Computed values

| crystal | space group | functional | electron effective mass at 12° from the normal to the ab plane [m_e] | effective mass of electrons at an angle of 12° to the crystallographic a axis [m_e] | electron effective mass along b [m_e] |
|---|---|---|---|---|---|
| NbV2Se4 | C2/m | DFT-r2SCAN | 0.94 | 2.0 | 4.5 |